Computed values

amorphous InGaZnO4 with a low mass density of 5.53 g cm⁻³, H atom (neighbours Zn at 1.67 Å (which has 4 O), Zn at 1.72 Å (4 O); nearest O at 2.24 and 2.48 Å) with the most spin in its sphere at interstitial H (charge 0; as H on metal; nearest metals Zn at 1.7 Å, Zn at 1.7 Å, Ga at 3.0 Å, Zn at 3.3 Å and In at 3.4 Å) / HSE06 on r²SCAN geometries (remark: a learned potential made the glass; the structure isn't a minimum in HSE06; this form is never the stable one in HSE06) / net s spin on the atom (in its PAW sphere) 0.193 electrons
amorphous In-Ga oxide (In:Ga = 1:2), O atom (neighbours Ga at 1.88 Å (which has 4 O), Ga at 2.08 Å (5 O), In at 2.22 Å (5 O), In at 2.35 Å (6 O); 2.41 Å from the defect) at an O vacancy (charge +1; the missing O was bonded to 1 In and 2 Ga; nearest metals Ga at 1.5 Å, Ga at 1.9 Å, In at 2.4 Å, Ga at 3.5 Å and Ga at 3.5 Å) / LAK on r²SCAN geometries (remark: a learned potential made the glass; this form is never the stable one in HSE06) / net s spin on the atom (in its PAW sphere) 0.005 electrons / net p spin on the atom (in its PAW sphere) 0.069 electrons
amorphous phase of In-Ga-Zn-O with 1:4:1 cation stoichiometry, Ga atom (neighbours O at 1.79, 1.85, 1.87 and 2.00 Å; nearest metal Ga at 2.91 Å; 3.93 Å from the defect) at an O vacancy (charge +1; the missing O was bonded to 3 Ga; nearest metals Ga at 1.7 Å, Ga at 1.9 Å, Ga at 2.6 Å, Zn at 3.4 Å and Ga at 3.4 Å) / HSE06 on r²SCAN geometries (remark: a learned potential made the glass; this form is never the stable one in HSE06) / net s spin on the atom (in its PAW sphere) -0.001 electrons / net p spin on the atom (in its PAW sphere) -0.002 electrons / net d spin on the atom (in its PAW sphere) 0.002 electrons
amorphous Ga-Zn oxide (Ga:Zn = 1:2), Zn atom (neighbours O at 1.92, 1.94, 2.03 and 2.14 Å; H at 1.83 Å; nearest metal Zn at 2.79 Å; 1.83 Å from the defect) at interstitial H (charge 0; as H on metal; nearest metals Zn at 1.7 Å, Zn at 1.8 Å, Zn at 1.9 Å, Zn at 2.8 Å and Zn at 3.5 Å) / LAK on r²SCAN geometries (remark: a learned potential made the glass; the structure isn't a minimum in HSE06; this form is never the stable one in HSE06) / net s spin on the atom (in its PAW sphere) -0.002 electrons / net p spin on the atom (in its PAW sphere) 0.002 electrons / net d spin on the atom (in its PAW sphere) 0.034 electrons
amorphous Ga-Zn oxide (Ga:Zn = 2:1), Ga atom (neighbours O at 1.82, 1.83, 1.84 and 1.90 Å; nearest metal Ga at 3.05 Å; 4.78 Å from the defect) at an O vacancy holding one H (charge 0; as H on metal; the missing O was bonded to 3 Ga; nearest metals Ga at 1.6 Å, Ga at 1.9 Å, Ga at 2.1 Å, Ga at 3.6 Å and Ga at 3.6 Å) / LAK on r²SCAN geometries (remark: a learned potential made the glass; this form is never the stable one in HSE06) / net s spin on the atom (in its PAW sphere) 0.003 electrons / net p spin on the atom (in its PAW sphere) 0.002 electrons / net d spin on the atom (in its PAW sphere) 0.001 electrons
amorphous In-Ga-Zn oxide (In:Ga:Zn = 1:1:2), H atom (neighbours Zn at 1.73 Å (which has 3 O), Zn at 1.96 Å (4 O); nearest O at 2.28 and 2.52 Å) at interstitial H (charge 0; as H on metal; nearest metals Zn at 1.7 Å, Zn at 2.0 Å, Ga at 2.6 Å, Ga at 3.3 Å and In at 3.3 Å) / LAK on r²SCAN geometries (remark: a learned potential made the glass; the structure isn't a minimum in HSE06; this form is never the stable one in HSE06) / net s spin on the atom (in its PAW sphere) 0.194 electrons
amorphous phase of In-Ga-Zn-O with 10:1:1 cation stoichiometry, O atom (neighbours Ga at 1.85 Å (which has 4 O), Zn at 2.17 Å (5 O), In at 2.18 Å (5 O); H at 2.24 Å; 2.24 Å from the defect) at interstitial H (charge 0; as H on metal; nearest metals Zn at 1.8 Å, In at 2.4 Å, Ga at 2.7 Å, In at 3.0 Å and Ga at 3.1 Å) / LAK on r²SCAN geometries (remark: a learned potential made the glass; this form is never the stable one in HSE06) / net s spin on the atom (in its PAW sphere) 0.006 electrons / net p spin on the atom (in its PAW sphere) 0.165 electrons
amorphous indium zinc oxide with an atomic In:Zn ratio of 2:1, O atom (neighbours Zn at 2.10 Å (which has 4 O), In at 2.10 Å (5 O), In at 2.15 Å (5 O); 3.13 Å from the defect) at an O vacancy (charge +1; the missing O was bonded to 4 In; nearest metals In at 1.7 Å, In at 2.4 Å, In at 2.5 Å, In at 2.8 Å and Zn at 3.6 Å) / HSE06 on r²SCAN geometries (remark: a learned potential made the glass; it may ionize in a larger cell; this form is never the stable one in HSE06) / net s spin on the atom (in its PAW sphere) 0.007 electrons / net p spin on the atom (in its PAW sphere) 0.058 electrons
amorphous gallium zinc oxide with an atomic Ga:Zn ratio of 5:1, Ga atom (neighbours O at 1.79, 1.82, 1.89 and 1.90 Å; nearest metal Ga at 2.89 Å; 4.72 Å from the defect) at an O vacancy (charge +1; the missing O was bonded to 3 Ga; nearest metals Ga at 1.6 Å, Ga at 2.7 Å, Ga at 2.8 Å, Ga at 3.1 Å and Ga at 3.4 Å) / LAK on r²SCAN geometries (remark: a learned potential made the glass; this form is never the stable one in HSE06) / net s spin on the atom (in its PAW sphere) 0.001 electrons / net p spin on the atom (in its PAW sphere) 0.001 electrons / net d spin on the atom (in its PAW sphere) 0.000 electrons
amorphous In-Ga-Zn oxide (In:Ga:Zn = 1:3:2), Ga atom (neighbours O at 1.81, 1.87, 1.88 and 1.88 Å; nearest metal Zn at 2.89 Å; 3.08 Å from the defect) at interstitial H (charge 0; as H on metal; nearest metals Zn at 1.9 Å, In at 2.2 Å, Ga at 2.2 Å, Ga at 3.1 Å and Ga at 3.3 Å) / LAK on r²SCAN geometries (remark: a learned potential made the glass; the structure isn't a minimum in HSE06; this form is never the stable one in HSE06) / net s spin on the atom (in its PAW sphere) -0.002 electrons / net p spin on the atom (in its PAW sphere) -0.003 electrons / net d spin on the atom (in its PAW sphere) 0.003 electrons
amorphous phase of In-Ga-Zn-O with 1:3:6 cation stoichiometry, H atom (neighbours Zn at 1.70 Å (which has 3 O), Zn at 1.71 Å (3 O); nearest O at 2.73 and 2.79 Å) at an O vacancy holding one H (charge 0; as H on metal; the missing O was bonded to 4 Zn; nearest metals Zn at 2.0 Å, Zn at 2.0 Å, Zn at 2.0 Å, Zn at 2.2 Å and Zn at 3.2 Å) / r2SCAN (remark: a learned potential made the glass; it may ionize in a larger cell; this form is never the stable one in HSE06) / net s spin on the atom (in its PAW sphere) 0.028 electrons
amorphous indium zinc oxide with an atomic In:Zn ratio of 5:1, O atom (neighbours In at 2.13 Å (which has 4 O), In at 2.13 Å (5 O), In at 2.30 Å (4 O), In at 2.45 Å (6 O); 2.48 Å from the defect) at an O vacancy (charge +1; the missing O was bonded to 3 In and 1 Zn; nearest metals In at 1.7 Å, Zn at 2.4 Å, In at 2.7 Å, In at 2.9 Å and In at 2.9 Å) / LAK on r²SCAN geometries (remark: a learned potential made the glass; it may ionize in a larger cell; this form is never the stable one in HSE06) / net s spin on the atom (in its PAW sphere) 0.012 electrons / net p spin on the atom (in its PAW sphere) 0.054 electrons
amorphous In-Ga-Zn oxide (In:Ga:Zn = 2:3:1), O atom (neighbours Ga at 1.87 Å (which has 4 O), In at 2.09 Å (4 O), In at 2.14 Å (5 O); 2.57 Å from the defect) at an O vacancy holding one H (charge 0; as H on metal; the missing O was bonded to 2 In, 1 Ga and 1 Zn; nearest metals In at 1.9 Å, In at 2.0 Å, In at 2.6 Å, In at 2.8 Å and Ga at 3.4 Å) / r2SCAN (remark: a learned potential made the glass; this form is never the stable one in HSE06) / net s spin on the atom (in its PAW sphere) 0.007 electrons / net p spin on the atom (in its PAW sphere) 0.072 electrons
amorphous gallium zinc oxide with an atomic Ga:Zn ratio of 1:1, Zn atom (neighbours O at 1.93, 2.10 and 2.11 Å; H at 1.58 Å; nearest metal Ga at 2.84 Å; 1.58 Å from the defect) at an O vacancy holding one H (charge 0; as H on metal; the missing O was bonded to 1 Ga and 2 Zn; nearest metals Zn at 1.5 Å, Zn at 2.1 Å, Ga at 2.7 Å, Ga at 3.0 Å and Ga at 3.4 Å) / r2SCAN (remark: a learned potential made the glass; this form is never the stable one in HSE06) / net s spin on the atom (in its PAW sphere) 0.002 electrons / net p spin on the atom (in its PAW sphere) 0.001 electrons / net d spin on the atom (in its PAW sphere) 0.000 electrons
amorphous indium zinc oxide with an atomic In:Zn ratio of 1:2, In atom (neighbours O at 2.08, 2.09, 2.17, 2.23 and 2.28 Å; nearest metal Zn at 3.08 Å; 2.8 Å from the defect) at interstitial H (charge 0; as H on metal; nearest metals Zn at 1.7 Å, Zn at 1.8 Å, In at 2.8 Å, Zn at 2.9 Å and Zn at 3.3 Å) / r2SCAN (remark: a learned potential made the glass; the structure isn't a minimum in HSE06; this form is never the stable one in HSE06) / net s spin on the atom (in its PAW sphere) -0.001 electrons / net p spin on the atom (in its PAW sphere) -0.002 electrons / net d spin on the atom (in its PAW sphere) -0.001 electrons
amorphous indium gallium oxide with an atomic In:Ga ratio of 1:1, In atom (neighbours O at 2.04, 2.05, 2.11 and 2.14 Å; nearest metal Ga at 3.37 Å; 4.79 Å from the defect) at an O vacancy (charge +1; the missing O was bonded to 3 Ga; nearest metals Ga at 1.9 Å, Ga at 2.2 Å, Ga at 2.2 Å, Ga at 3.3 Å and In at 3.3 Å) / LAK on r²SCAN geometries (remark: a learned potential made the glass; it may ionize in a larger cell; this form is never the stable one in HSE06) / net s spin on the atom (in its PAW sphere) 0.005 electrons / net p spin on the atom (in its PAW sphere) 0.002 electrons / net d spin on the atom (in its PAW sphere) 0.001 electrons
amorphous phase of In-Ga-Zn-O with 3:1:2 cation stoichiometry, O atom (neighbours Ga at 1.85 Å (which has 4 O), Zn at 1.90 Å (4 O), Zn at 2.00 Å (4 O); 2.37 Å from the defect) at interstitial H (charge 0; as H on metal; nearest metals Zn at 1.9 Å, In at 2.0 Å, Ga at 2.6 Å, In at 2.9 Å and Zn at 3.0 Å) / HSE06 on r²SCAN geometries (remark: a learned potential made the glass; the structure isn't a minimum in HSE06; this form is never the stable one in HSE06) / net s spin on the atom (in its PAW sphere) 0.003 electrons / net p spin on the atom (in its PAW sphere) 0.091 electrons
amorphous indium gallium oxide with an atomic In:Ga ratio of 1:5, Ga atom (neighbours O at 1.81, 1.85, 1.87 and 1.89 Å; nearest metal Ga at 3.10 Å; 4.29 Å from the defect) at an O vacancy (charge +1; the missing O was bonded to 4 Ga; nearest metals Ga at 1.9 Å, Ga at 2.1 Å, Ga at 2.4 Å, Ga at 2.4 Å and Ga at 3.2 Å) / HSE06 on r²SCAN geometries (remark: a learned potential made the glass; this form is never the stable one in HSE06) / net s spin on the atom (in its PAW sphere) 0.005 electrons / net p spin on the atom (in its PAW sphere) 0.004 electrons / net d spin on the atom (in its PAW sphere) 0.001 electrons
amorphous phase of In-Ga-Zn-O with 1:2:1 cation stoichiometry, O atom (neighbours Zn at 1.93 Å (which has 4 O), Ga at 1.99 Å (5 O), In at 2.15 Å (5 O), In at 2.21 Å (4 O); 3.57 Å from the defect) at an O vacancy holding one H (charge 0; as H on metal; the missing O was bonded to 1 In and 2 Ga; nearest metals Ga at 1.9 Å, In at 2.6 Å, Ga at 2.7 Å, In at 3.0 Å and In at 3.6 Å) / HSE06 on r²SCAN geometries (remark: a learned potential made the glass; this form is never the stable one in HSE06) / net s spin on the atom (in its PAW sphere) 0.007 electrons / net p spin on the atom (in its PAW sphere) 0.053 electrons
amorphous Ga2O3, Ga atom (neighbours O at 1.84, 1.89, 1.91 and 1.94 Å; nearest metal Ga at 2.72 Å; 1.71 Å from the defect) at an O vacancy (charge +1; the missing O was bonded to 3 Ga; nearest metals Ga at 1.7 Å, Ga at 1.7 Å, Ga at 2.5 Å, Ga at 3.1 Å and Ga at 3.1 Å) / HSE06 on r²SCAN geometries (remark: a learned potential made the glass; this form is never the stable one in HSE06) / net s spin on the atom (in its PAW sphere) 0.043 electrons / net p spin on the atom (in its PAW sphere) 0.051 electrons / net d spin on the atom (in its PAW sphere) 0.019 electrons
amorphous phase of In-Ga-Zn-O with 3:1:1 cation stoichiometry, In atom (neighbours O at 2.06, 2.10, 2.12, 2.17 and 2.30 Å; nearest metal In at 3.23 Å; 4.41 Å from the defect) at an O vacancy (charge +1; the missing O was bonded to 3 In and 1 Ga; nearest metals In at 1.9 Å, Ga at 2.0 Å, In at 2.7 Å, In at 2.7 Å and In at 3.6 Å) / HSE06 on r²SCAN geometries (remark: a learned potential made the glass; this form is never the stable one in HSE06) / net s spin on the atom (in its PAW sphere) 0.004 electrons / net p spin on the atom (in its PAW sphere) 0.003 electrons / net d spin on the atom (in its PAW sphere) 0.001 electrons
amorphous indium zinc oxide with an atomic In:Zn ratio of 1:1, In atom (neighbours O at 2.09, 2.14, 2.14, 2.14 and 2.25 Å; nearest metal In at 2.92 Å; 4.5 Å from the defect) at an O vacancy (charge +1; the missing O was bonded to 3 In; nearest metals In at 1.9 Å, In at 2.1 Å, In at 2.7 Å, Zn at 3.0 Å and Zn at 3.3 Å) / r2SCAN (remark: a learned potential made the glass; this form is never the stable one in HSE06) / net s spin on the atom (in its PAW sphere) -0.001 electrons / net p spin on the atom (in its PAW sphere) 0.000 electrons / net d spin on the atom (in its PAW sphere) 0.000 electrons